At the r2SCAN meta-GGA level, Am2(CN2)Cl2 [C2/m, no. 12] shows an effective density of valence states at 300 K of 1.1e+20 per cm³ and a distance to the next valence band of its spin of 0.08 eV. According to r2SCAN meta-GGA, Zr7P4 [C2/m, no. 12] has an elastic constant (C46) of 4.9 GPa. According to r2SCAN shifted to the HSE06 gap, BaY2GeN4 [Cmcm, no. 63] has a computed onset above band gap of 0.44 eV, an onset of direct absorption at 10 per μm of 3.45 eV, a direct absorption at 589 nm of 0.34 per μm and an efficiency of an ideal solar cell 0.5 μm thick by direct absorption of 14.2 %. According to r2SCAN meta-GGA, MoInSn [Fddd, no. 70] has a plasma frequency of 2.51 eV, a rms Fermi velocity of 3.19 ×10⁵ m/s, a resistivity times mean free path of 26.3 ×10⁻¹⁶ Ω m², a lowest plasma frequency of 2.17 eV, a highest plasma frequency of 2.69 eV and a resistivity times mean free path along best axis of 22.8 ×10⁻¹⁶ Ω m².